Calculated properties

Formula & Space group & Functional & Remark & Energy of mixing from ScF3 and GaF3 in the Pm-3m structure [meV/atom] \\
\hline
ScGa2F9 & P-3m1 & GGA-PBEsol & doubtful: the cell and its end members may not have kept one structure & -9.713 \\